| Crystal | System | Functional | Remark | Energy of solution at the energetically preferred site (w.r.t. the free gas, negative means bound, median of 5 model cells) [eV] |
|---|---|---|---|---|
| Si₃₆N₂₂C₂₈H₅₄ model of a-SiCN:H at 39 at% H | one Cl2 molecule | rev-vdW-DF2 on r²SCAN+rVV10 geometries | not checked against measurements; the glass is a bond-switching model; for the intact gas, which may also react with the glass; in some cells the gas is partly an ion, which semilocal DFT favours | -0.43 |